Computed values

Calculations on the (110) surface of YNiF5 [C2/c] (10.1 Å film) with r²SCAN (remark: not the ground state) yield an IP of 7.8 eV.
Calculations on the (11-20) rhombohedral Sn2Pd4ScY surface [R-3m] (d_slab = 4.6 Å) with HSE (remark: doubtful) yield a N(E) within ~0.2 eV of EF of 0.291 states/eV per atom.